amorphous Al2O3 with 7.2 OH per nm², surface Al atom (bonded to 3 O, and to N of the adsorbate; 0.7 Å below the adsorbate-free surface's top heavy atom) beside intact adsorbed NH, coverage 0.90 per nm²; HSE06 ΔSCF on r2SCAN+rVV10 geometries (remark: one small patch, and a learned potential made the glass; the surface is metastable, as it has a lower form; its calibration, in a metal, may not carry over; at best metastable, as a reacted form is lower; a bond of the surface opens); Al 2p3/2 core-electron binding energy (CEBE) from the adsorbate-free substrate's vacuum level on a scale anchored to one measured line 79.24 eV